Simulation summary

- LaRu2Cd2B (P4/mmm), Ir substituting for Ru, 1 in 8: r2SCAN substitution energy E_sub -0.8 eV
- dimolybdenum nitride (Mo2N) (R-3m), (11-20) surface, 7.3 Å thick film: PET-OMAD-S (machine-learned potential) surface energy σ 3.3 J/m²